First-principles data

Q: What does SevenNet-l3i5 (machine-learned potential) give for LaRuPtSi2 (P4/nmm)?
A: The formation energy from the elements is -1.02 eV per atom.

Q: What does GGA-PBEsol give for Ba3Mg3CdAu4 (Cm)?
A: The formation energy from the elements is -0.57 eV per atom.

Q: What does r²SCAN give for CdHgSeTe (P4/nmm)?
A: The formation energy from the elements is -0.31 eV per atom.

Q: What does PET-OMat-S (machine-learned potential) give for MgRh2Zn3Si2 (P3m1)?
A: The formation energy from the elements is -0.45 eV per atom.

Q: What does r²SCAN give for MgHgPb2As4 (I-4)?
A: The formation energy from the elements is -0.10 eV per atom.

Q: What does AM05 give for chalcopyrite CuAlSe2?
A: The formation energy from the elements is -0.53 eV per atom.

Measurements on SiO2 (alpha, P3121) find a formation enthalpy of -910.94 kJ/mol, or -3.1471 eV/atom (298 K).
Task: estimate the GGA-PBEsol result for SiO2 (I41/amd) (started as anatase).
Answer: formation energy from the elements -2.72 eV per atom

Task: estimate the DFT-LDA result for Al7P2N3Sb2 (Cm) (remark: doubtful: it includes the strain energy of another functional's geometry).
Answer: formation energy from the elements -0.71 eV per atom